Simulation summary

Within binary-encounter-Bethe (BEB) theory on G0W0 levels//ωB97X-D3(BJ), gaseous CFCl2Br (name: bromodichlorofluoromethane) (remark: not checked against measurements) is found to have a total electron-impact ionization cross section at 12 eV of 0.161 Å², a total electron-impact ionization cross section at 15 eV of 1.64 Å², a total electron-impact ionization cross section at 20 eV of 4.53 Å², a total electron-impact ionization cross section at 30 eV of 8.70 Å², a total electron-impact ionization cross section at 50 eV of 12.3 Å² and a total electron-impact ionization cross section at 70 eV of 13.1 Å².